{"compound": "orthorhombic Cr3C2", "space_group": "Cmcm, #63", "system": "nitrogen incorporated on the carbon sublattice (NC) (6-fold site), 1 in 12", "method": "r²SCAN", "cell length a [Å]": 2.803, "b-axis lattice constant [Å]": 9.172, "cell length c [Å]": 6.837, "doped-site bond distance d_avg, averaged over the 6 nearest neighbours [Å]": 1.971, "change in cell volume per atom [%]": -0.291}
{"compound": "trigonal Sc3Cu4Sn2", "space_group": "P31m, #157", "method": "r²SCAN", "cell length a [Å]": 6.661, "cell length c [Å]": 4.169}
{"compound": "monoclinic Hf2Ta3Ge4", "space_group": "P21/c, #14", "method": "r²SCAN", "cell length a [Å]": 6.950, "b-axis lattice constant [Å]": 6.939, "cell length c [Å]": 6.821}
{"compound": "monoclinic Ru3Al2Ge", "space_group": "P2/m, #10", "method": "r²SCAN", "cell length a [Å]": 4.220, "b-axis lattice constant [Å]": 2.987, "cell length c [Å]": 6.669, "calculated density [g/cc]": 8.948, "mean nearest-neighbour distance [Å]": 2.562, "average nearest-neighbor distance around Ge (CN = 8) [Å]": 2.564}